Within GGA-PBE, RuNiAl2 (space group P4/mmm) (+3% biaxial strain in the (001) plane, other dimensions held) is found to have a density of electronic states g(E) within roughly 0.2 eV on either side of the Fermi level of 0.358 states/eV per atom, a Fermi-surface average of vF of 5.198 10⁵ m/s, a strain energy of 26.54 meV atom⁻¹ and an average in-plane stress (σxx + σyy)/2 (tensile > 0) of 10.63 GPa.
Within WC, CoCu3 (space group Cmmm, #65) is found to have a density of electronic states g(E) within roughly 0.2 eV on either side of the Fermi level of 0.685 states/eV per atom, a Fermi-surface average of vF of 3.421 10⁵ m/s, a spin polarization near EF of -47.50 % and a highest spin magnetic moment among all atomic sites of 1.343 μB.
Within optB88-vdW, AuGaSe2 (space group P3m1, #156) is found to have a density of electronic states g(E) within roughly 0.2 eV on either side of the Fermi level of 0.302 states/eV per atom.
B3NAsSb (space group P3m1, #156) was studied in GGA-PBE, where its density of electronic states g(E) within roughly 0.2 eV on either side of the Fermi level equals 0.104 states/eV per atom.
Within GGA-PBEsol, SrPbRu2O6 (space group I-42m, #121) is found to have a density of electronic states g(E) within roughly 0.2 eV on either side of the Fermi level of 0.561 states/eV per atom, a spin polarization near EF of -24.50 % and a highest spin magnetic moment among all atomic sites of 0.809 μB.
Within TPSS, VMoN2 (space group P-6m2) is found to have a density of electronic states g(E) within roughly 0.2 eV on either side of the Fermi level of 0.489 states/eV per atom and a Fermi-surface average of vF of 4.162 10⁵ m/s.
Within GGA-PBEsol, HfWO4 (space group P4/mmm) (+1% biaxial strain in the (110) plane) is found to have a density of electronic states g(E) within roughly 0.2 eV on either side of the Fermi level of 0.731 states/eV per atom, a strain energy of 3.508 meV atom⁻¹ and an average in-plane stress (σxx + σyy)/2 (tensile > 0) of 5.531 GPa.
NbRu2Al (space group Fm-3m, #225) was studied in rSCAN, where its density of electronic states g(E) within roughly 0.2 eV on either side of the Fermi level equals 0.045 states/eV per atom.
Within LDA (VWN), PtGe2 (platinum digermanide) (space group Pnnm, #58) is found to have a density of electronic states g(E) within roughly 0.2 eV on either side of the Fermi level of 0.376 states/eV per atom.
Within GGA-PBE, HfTaNb2N4 (space group C2/m) is found to have a density of electronic states g(E) within roughly 0.2 eV on either side of the Fermi level of 0.314 states/eV per atom.
CrMnBi2 (space group Pnnm, #58) was studied in LDA, where its density of electronic states g(E) within roughly 0.2 eV on either side of the Fermi level equals 0.689 states/eV per atom, its spin polarization near EF equals 15.01 % and its highest spin magnetic moment among all atomic sites equals 3.066 μB.
VNiSi (space group F-43m, #216) was studied in GGA-PBE, where its density of electronic states g(E) within roughly 0.2 eV on either side of the Fermi level equals 1.300 states/eV per atom, its Fermi-surface average of vF equals 1.446 10⁵ m/s, its spin polarization near EF equals 79.80 % and its highest spin magnetic moment among all atomic sites equals 0.768 μB.